With DFT-r2SCAN, we obtain for ZrNbCoNiSi2 (space group Pmn2_1) a ρ_calc of 7.09 g cm⁻³, a decomposition energy (negative if stable) of 23 meV per atom, an energy of cohesion of 5.93 eV atom⁻¹ and an electronic DOS g(E_F) of 0.18 per eV per atom. With r2SCAN+rVV10, we obtain for Th3ON2Te2 (space group P-4m2) a ρ_calc of 9.35 g cm⁻³, a decomposition energy (negative if stable) of 10 meV per atom and an energy of cohesion of 6.93 eV atom⁻¹. With DFT-r2SCAN, we obtain for SnTa3S6 (space group P63/mcm) a ρ_calc of 6.69 g cm⁻³, a decomposition energy (negative if stable) of -34 meV per atom, an energy of cohesion of 5.62 eV atom⁻¹ and an electronic DOS g(E_F) of 0.25 per eV per atom. Calculations on Cu3Ti4TaO12 (space group P6_3/mcm) with DFT-r2SCAN yield a ρ_calc of 5.53 g cm⁻³, a decomposition energy (negative if stable) of 41 meV per atom and an energy of cohesion of 6.23 eV atom⁻¹. Calculations on Ca2FeIr5B2 (space group P4/mbm) with DFT-r2SCAN yield a ρ_calc of 13.40 g cm⁻³, an energy of cohesion of 6.16 eV atom⁻¹ and an electronic DOS g(E_F) of 0.263 per eV per atom. Calculations on MnNiAl2 (space group I4/mmm) with DFT-r2SCAN yield a ρ_calc of 5.46 g cm⁻³, a decomposition energy (negative if stable) of 82 meV per atom, an energy of cohesion of 4.18 eV atom⁻¹ and an electronic DOS g(E_F) of 0.56 per eV per atom. Calculations on VReSi4 (space group C2/m) with DFT-r2SCAN yield a ρ_calc of 7.65 g cm⁻³, a decomposition energy (negative if stable) of -7 meV per atom, an energy of cohesion of 5.58 eV atom⁻¹ and an electronic DOS g(E_F) of 0.12 per eV per atom. Calculations on ZnSBr2 (space group C2) with DFT-r2SCAN yield a ρ_calc of 3.40 g cm⁻³, a decomposition energy (negative if stable) of 16 meV per atom and an energy of cohesion of 2.53 eV atom⁻¹.